First-principles data

AlH2Cp adsorbed on Al-terminated Al3Ti(110) | detailed balance with unit sticking on rev-vdW-DF2 (remark: this method missed its lab check on binding energies) | log10 of the desorption rate constant in s⁻¹ (200 °C): -5.3 | log10 of the desorption rate constant in s⁻¹ (300 °C): -1.2 | log10 of the desorption rate constant in s⁻¹ (400 °C): 1.6